RPBE//rev-vdW-DF2 run on CO adsorbed on Si-terminated IrSi(011) (axes b < a < c) (remark: the same calculation in rev-vdW-DF2 missed its lab check) finished: adsorption energy E_ads (negative = bound) = -1.07 eV, ΔE_form with CH₄, H₂O and H₂ gases as the energy reference = 1.64 eV
ωB97M-V//r2SCAN+rVV10 run on SiMe3Cl adsorbed on Si(111), with one Cl on each top Si atom, coverage 0.87 per nm², intact (remark: not checked against measurements) finished: adsorption energy (negative if bound) = -0.35 eV
HSE06-D3//r2SCAN+rVV10 run on Zr(NMe2)4 adsorbed on dried amorphous SiO2, with strained, exposed Si and 1.4 free OH per nm², coverage 0.69 per nm², intact (remark: the same calculation in r2SCAN+rVV10 missed its lab check; one small patch, and a learned potential made the glass; the surface is metastable, as it has a lower form) finished: adsorption energy (negative if bound) = -3.93 eV
r2SCAN+rVV10 run on TiF₄ on hydroxylated α-Al₂O₃(0001) with 15.3 bridging OH per nm², coverage 0.73 per nm², intact (remark: not checked against measurements) finished: adsorption energy (negative if bound) = -1.26 eV
rev-vdW-DF2//r2SCAN+rVV10 run on SiF₄ adsorbed at the a-Si₃N₄ surface with 4.3 nm⁻² NH₂ and 4.3 nm⁻² NH, coverage 0.86 per nm², intact (remark: not checked against measurements; one small patch, and a learned potential made the glass; the surface is metastable, as it has a lower form; at best metastable, as a reacted form is lower in r2SCAN+rVV10) finished: adsorption energy (negative if bound) = -0.81 eV
optB88-vdW//rev-vdW-DF2 run on POF3 adsorbed on Rh(211) (remark: the same calculation in rev-vdW-DF2 missed its lab check; some starts fell apart, so it may be short-lived) finished: adsorption energy E_ads (negative = bound) = -0.89 eV, formation energy (gas-phase reference states: H₂O, PH₃, HF, H₂) = -2.81 eV
r2SCAN+rVV10//rev-vdW-DF2 run on C₂H₄ on the Si-terminated (021) facet of TiSi₂ in the C49 structure (axis convention a < c < b) (remark: the same calculation in rev-vdW-DF2 missed its lab check) finished: adsorption energy E_ads (negative = bound) = -1.41 eV, formation energy w.r.t. CH₄(g) + H₂(g) = 1.21 eV
r2SCAN+rVV10 run on NH2 adsorbed on Ge(100)-(2×1), with one OH and one H on each dimer, and every OH on the same side of the row, coverage 0.78 per nm², intact (remark: not checked against measurements; at best metastable, as a reacted form is lower in r2SCAN+rVV10; a bond of the surface opens) finished: adsorption energy (negative if bound) = -1.60 eV
HSE06-D3//r2SCAN+rVV10 run on SiH₃(NiPr₂) on am-HfO₂ with a surface OH concentration of 6.7×10¹⁴ cm⁻², coverage 0.84 per nm², intact (remark: not checked against measurements; one small patch, and a learned potential made the glass) finished: adsorption energy (negative if bound) = -1.21 eV
RPBE//rev-vdW-DF2 run on cyclic C(CH₂CH₃)CH₂CH₂CH₂CH₂CH adsorbed on the Mo(111) surface (remark: the same calculation in rev-vdW-DF2 missed its lab check) finished: adsorption energy E_ads (negative = bound) = 0.31 eV, formation energy w.r.t. CH₄(g) + H₂(g) = 7.81 eV
r2SCAN+rVV10 run on Ta(NtBu)(NEt2)3 adsorbed on bare NiSi(010), in the setting Pnma, whose b is the shortest axis, coverage 0.44 per nm², intact (remark: not checked against measurements; the thin slab distorts; the surface is metastable, as it has a lower form) finished: adsorption energy (negative if bound) = -2.27 eV
RPBE-D3//r2SCAN+rVV10 run on AlCl3 adsorbed on hydroxylated wurtzite ZnO(0001), with 5.6 bridging OH per nm², coverage 0.92 per nm², intact (remark: not checked against measurements; partly dissociated, with a bond stretched by over 18%; the slab has an unscreened polarization field; counts from the monomer, though the vapour can be largely dimers; at best metastable, as a reacted form is lower in r2SCAN+rVV10; a bond of the surface opens) finished: adsorption energy (negative if bound) = -3.50 eV